Computed values

gas-phase dissociative electron attachment e⁻ + IMe → C5H7N2⁻ (SMILES [CH2]n1[c-][n+](C)cc1) + H, parent molecule: 1,3-dimethylimidazol-2-ylidene by r²SCAN-D4//ωB97X-D3(BJ) (remark: not checked against measurements) => thermochemical threshold E_th(0 K) 3.66 eV
dissociative electron attachment to gas-phase SbOF₂ yielding SbF₂⁻ + O by B2GP-PLYP-D3(BJ)//ωB97X-D3(BJ) (remark: not checked against measurements) => thermochemical threshold E_th(0 K) 1.75 eV
gas-phase dissociative electron attachment e⁻ + Si(O)HMe → Si(O)H⁻ + CH3 by ωB97M-V//ωB97X-D3(BJ) (remark: not checked against measurements) => thermochemical threshold E_th(0 K) 1.59 eV
the gas-phase dissociative ionization e⁻ + MoHF2 → MoHF⁺ + F + 2 e⁻ by CCSD(T)//ωB97X-D3(BJ) (remark: not checked against measurements) => thermochemical threshold E_th(0 K) 13.96 eV